Calculated properties

ZrSnPtSe₆ (Cm, No. 8) | r2SCAN+D3(BJ) | unit-cell edge length a: 18.94 Å | unit cell dimension b: 3.776 Å | c: 6.101 Å | density: 6.689 g/cm³ | mean NN distance: 2.587 Å | ∠(a, c) of the conventional cell: 90.57 deg
SrHgSi (P63/mmc) | r2SCAN | unit-cell edge length a: 4.489 Å | c: 8.994 Å | density: 6.692 g/cm³ | mean NN distance: 2.872 Å | shortest Hg–neighbor distance in the first coordination shell: 2.592 Å | d_max from Hg to its first coordination shell: 2.592 Å